With PBEsol, we obtain for Ti4VIr3 [I4/mmm, tetragonal] a density of states within about 0.2 eV of the Fermi level of 0.501 states/eV per atom, a shear modulus (Hill average) of 87.38 GPa, a Young's modulus (Hill average) of 232.4 GPa, an elastic constant C11 of 349.5 GPa, an elastic constant C12 of 168.3 GPa and an elastic constant C13 of 159.1 GPa.
With PBEsol+D3(BJ), we obtain for the (100) surface plane of BaMgAg [I4/mmm, tetragonal] (4.7 Å film) (remark: doubtful: it includes the strain energy of another functional's geometry) a surface energy of 0.8 J/m2.